Simulation summary

| crystal | case | theory | remark | result |
|---|---|---|---|---|
| reaction BF* + H* → HF* + B* on Ir(100) | - | harmonic transition-state theory on r²SCAN+rVV10//rev-vdW-DF2 | the same calculation in rev-vdW-DF2 missed its lab check on barriers | common logarithm of the rate constant of the forward reaction in s⁻¹ per site, at 200 °C and unit coverages -9.2; common logarithm of the rate constant of the forward reaction in s⁻¹ per site, at 300 °C and unit coverages -5.3; common logarithm of the rate constant of the forward reaction in s⁻¹ per site, at 400 °C and unit coverages -2.6; log10 of the site-normalized backward rate constant in s⁻¹ at unit coverages, 300 °C 8.3 |
| formation of cyclo[C(CHCH)CHCHCHCH]* and O* from cyclo[C(CHCHO)CHCHCHCH]* on the Rh(100) facet | - | harmonic transition-state theory on optB88-vdW//rev-vdW-DF2 | the same calculation in rev-vdW-DF2 missed its lab check on barriers | base-10 logarithm of the forward reaction rate constant in s⁻¹ at 200 °C -0.4; base-10 logarithm of the forward reaction rate constant in s⁻¹ at 300 °C 1.9; base-10 logarithm of the forward reaction rate constant in s⁻¹ at 400 °C 3.5; log10 of the site-normalized backward rate constant in s⁻¹ at unit coverages, 300 °C 1.3; log10 of the reactive uptake coefficient per gas-surface collision at T = 300 °C 0.0 |
| reaction SiH3CH3* → CH3* + SiH3* on Si-terminated PtSi(011) (axes b < a < c) precovered with 5.1 F per nm² | 1.58 nm² cell | harmonic transition-state theory on optB88-vdW//rev-vdW-DF2 | the same calculation in rev-vdW-DF2 missed its lab check on clean surfaces' barriers; it may split as it lands | base-10 logarithm of the forward reaction rate constant in s⁻¹ at 200 °C -10.3; base-10 logarithm of the forward reaction rate constant in s⁻¹ at 300 °C -6.4; base-10 logarithm of the forward reaction rate constant in s⁻¹ at 400 °C -3.7 |
| the reaction Ru(cymene)(chd)* → Ru(cyclo[C(C(CH3)2)CHCHC(CH3)CHCH])(chd)* + H* on Ru(0001) precovered with 5.0 O per nm² | 1.59 nm² cell, chd: 1,3-cyclohexadiene, cymene: p-cymene | harmonic transition-state theory on rev-vdW-DF2 | this method missed its lab check on clean surfaces' barriers; may be too fast, as any rise to the separated fragments isn't counted | base-10 logarithm of the forward reaction rate constant in s⁻¹ at 200 °C 8.8; base-10 logarithm of the forward reaction rate constant in s⁻¹ at 300 °C 9.5; base-10 logarithm of the forward reaction rate constant in s⁻¹ at 400 °C 9.9 |
| dissociation of adsorbed HfH(NH2)Cl2 into adsorbed Hf(NH2)Cl2 and H on the Hf/N-terminated HfN(100) surface | - | harmonic transition-state theory on r²SCAN+rVV10//rev-vdW-DF2 | the same calculation in rev-vdW-DF2 missed its lab check on barriers | base-10 logarithm of the forward reaction rate constant in s⁻¹ at 200 °C -2.5; base-10 logarithm of the forward reaction rate constant in s⁻¹ at 300 °C 0.4; base-10 logarithm of the forward reaction rate constant in s⁻¹ at 400 °C 2.3; log10 of the site-normalized backward rate constant in s⁻¹ at unit coverages, 300 °C 8.3 |
| the reaction CH3OH* → CH3* + OH* on Mo(110) precovered with 12.5 CO per nm² | 1.12 nm² cell | harmonic transition-state theory on RPBE//rev-vdW-DF2 | the reactant is unbound in this method, so this means little | base-10 logarithm of the forward reaction rate constant in s⁻¹ at 200 °C -2.4; base-10 logarithm of the forward reaction rate constant in s⁻¹ at 300 °C 0.3; base-10 logarithm of the forward reaction rate constant in s⁻¹ at 400 °C 2.2 |
| surface reaction Al(Me-amd)I2* ⟶ AlI2* + Me-amd* on an Al-terminated Ni2Al3(10-11) slab | Me-amd: N,N'-dimethylacetamidinate | harmonic transition-state theory on rev-vdW-DF2 | this method missed its lab check on barriers; an adsorbate has partly split; only an estimate, as no saddle converged | base-10 logarithm of the forward reaction rate constant in s⁻¹ at 200 °C 1.3; base-10 logarithm of the forward reaction rate constant in s⁻¹ at 300 °C 3.5; base-10 logarithm of the forward reaction rate constant in s⁻¹ at 400 °C 5.1 |
| reaction Ru(tmm)* → Ru(CH2C(CH)CH2)* + H* on Al/Ru-terminated RuAl(110) | tmm: trimethylenemethane | harmonic transition-state theory on optB88-vdW//rev-vdW-DF2 | the same calculation in rev-vdW-DF2 missed its lab check on barriers | base-10 logarithm of the forward reaction rate constant in s⁻¹ at 200 °C 10.6; base-10 logarithm of the forward reaction rate constant in s⁻¹ at 300 °C 11.1; base-10 logarithm of the forward reaction rate constant in s⁻¹ at 400 °C 11.4; log10 of the site-normalized backward rate constant in s⁻¹ at unit coverages, 300 °C 9.0 |
| the reaction Ni(CH2CHCH2)(Cp)* → Ni(CH2CHCH)(Cp)* + H* on Al-terminated NiAl(100) | - | harmonic transition-state theory on rev-vdW-DF2 | this method missed its lab check on barriers; the barrier may be too low, as DFT didn't follow the whole path | base-10 logarithm of the forward reaction rate constant in s⁻¹ at 200 °C 5.1; base-10 logarithm of the forward reaction rate constant in s⁻¹ at 300 °C 6.4; base-10 logarithm of the forward reaction rate constant in s⁻¹ at 400 °C 7.3; log10 of the site-normalized backward rate constant in s⁻¹ at unit coverages, 300 °C 3.0; log10 of the reactive uptake coefficient per gas-surface collision at T = 300 °C 0.0 |
| Br–H bond cleavage in HBr* on Si-terminated tetragonal MoSi2(112) precovered to 6.5 Br per nm² | 1.24 nm² cell | harmonic transition-state theory on rev-vdW-DF2 | this method missed its lab check on clean surfaces' barriers; the surface itself rearranges; the layer has a lower arrangement that the search missed | base-10 logarithm of the forward reaction rate constant in s⁻¹ at 200 °C 9.0; base-10 logarithm of the forward reaction rate constant in s⁻¹ at 300 °C 9.5; base-10 logarithm of the forward reaction rate constant in s⁻¹ at 400 °C 9.8 |
| the reaction Cu(CH3C(O)CHC(CH2)O)(acac)* → Cu(acac)* + CH3C(O)CHC(CH2)O* on Al/Cu-terminated η2-CuAl(001) (axes b < c < a) | acac: acetylacetonate | harmonic transition-state theory on RPBE//rev-vdW-DF2 | - | base-10 logarithm of the forward reaction rate constant in s⁻¹ at 200 °C 3.8; base-10 logarithm of the forward reaction rate constant in s⁻¹ at 300 °C 5.5; base-10 logarithm of the forward reaction rate constant in s⁻¹ at 400 °C 6.7; log10 of the site-normalized backward rate constant in s⁻¹ at unit coverages, 300 °C -0.1 |
| elementary step SiH3N(CH3)2(ad) → N(CH3)2(ad) + SiH3(ad) on HfSi(210) terminated by Si atoms (axis order b < c < a) | - | harmonic transition-state theory on optB88-vdW//rev-vdW-DF2 | the same calculation in rev-vdW-DF2 missed its lab check on barriers | base-10 logarithm of the forward reaction rate constant in s⁻¹ at 200 °C 6.7; base-10 logarithm of the forward reaction rate constant in s⁻¹ at 300 °C 7.8; base-10 logarithm of the forward reaction rate constant in s⁻¹ at 400 °C 8.5; log10 of the site-normalized backward rate constant in s⁻¹ at unit coverages, 300 °C 7.2; log10 of the reactive uptake coefficient per gas-surface collision at T = 300 °C 0.0 |
| reaction Co(EtCp)2* → Co(EtCp)* + (EtCp)* on Si-terminated CoSi2(111) precovered with 2.7 N(CH3)2 per nm² | 1.49 nm² cell | harmonic transition-state theory on optB88-vdW//rev-vdW-DF2 | the same calculation in rev-vdW-DF2 missed its lab check on clean surfaces' barriers; may be too fast, as any rise to the separated fragments isn't counted | base-10 logarithm of the forward reaction rate constant in s⁻¹ at 200 °C -13.3; base-10 logarithm of the forward reaction rate constant in s⁻¹ at 300 °C -8.9; base-10 logarithm of the forward reaction rate constant in s⁻¹ at 400 °C -5.8; log₁₀ of the reaction probability per gas-surface collision at 300 °C, without blocking by the layer -14.0 |
| the reaction MoF5* + H* → MoF4* + HF* on Mo/N-terminated β-Mo2N(001) | - | harmonic transition-state theory on optB88-vdW//rev-vdW-DF2 | the same calculation in rev-vdW-DF2 missed its lab check on barriers; the path's real top is probably higher; only an estimate, as no saddle converged | common logarithm of the rate constant of the forward reaction in s⁻¹ per site, at 200 °C and unit coverages -3.9; common logarithm of the rate constant of the forward reaction in s⁻¹ per site, at 300 °C and unit coverages -0.8; common logarithm of the rate constant of the forward reaction in s⁻¹ per site, at 400 °C and unit coverages 1.4 |
| reaction Cu(P(CH3)3)(Cp)* → Cu(Cp)* + P(CH3)3* on Al-terminated θ-CuAl2(001) precovered with 2.7 CH3CH(CH2)CH3 per nm² | 1.83 nm² cell | harmonic transition-state theory on rev-vdW-DF2 | this method missed its lab check on clean surfaces' barriers; the surface itself rearranges; a bond is so stretched that an adsorbate may be little more than its pieces; the layer rearranges into a higher form than its reference, and a lower one may exist; the search may have missed a lower arrangement of the layer; may be too fast, as any rise to the separated fragments isn't counted | base-10 logarithm of the forward reaction rate constant in s⁻¹ at 200 °C 9.1; base-10 logarithm of the forward reaction rate constant in s⁻¹ at 300 °C 9.7; base-10 logarithm of the forward reaction rate constant in s⁻¹ at 400 °C 10.2 |
| SiH3Cl* → SiH3* + Cl* on Ni/Si-terminated NiSi(111) with 1.9 Cp/nm² preadsorbed | 1.54 nm² cell | harmonic transition-state theory on r²SCAN+rVV10//rev-vdW-DF2 | the same calculation in rev-vdW-DF2 missed its lab check on clean surfaces' barriers; an adsorbed state may be short-lived | base-10 logarithm of the forward reaction rate constant in s⁻¹ at 200 °C 10.3; base-10 logarithm of the forward reaction rate constant in s⁻¹ at 300 °C 10.6; base-10 logarithm of the forward reaction rate constant in s⁻¹ at 400 °C 10.8 |
| dissociation of adsorbed AlCl3 into adsorbed AlCl2 and Cl on PF3-precovered Al/Rh-terminated RhAl(110) (3.0 PF3/nm²) | 1.01 nm² cell | harmonic transition-state theory on optB88-vdW//rev-vdW-DF2 | the same calculation in rev-vdW-DF2 missed its lab check on clean surfaces' barriers; the layer rearranges into a higher form than its reference, and a lower one may exist; no saddle was found on the path; may be too fast, as any rise to the separated fragments isn't counted | base-10 logarithm of the forward reaction rate constant in s⁻¹ at 200 °C 10.6; base-10 logarithm of the forward reaction rate constant in s⁻¹ at 300 °C 11.1; base-10 logarithm of the forward reaction rate constant in s⁻¹ at 400 °C 11.5; log₁₀ of the reaction probability per gas-surface collision at 300 °C, without blocking by the layer 0.0 |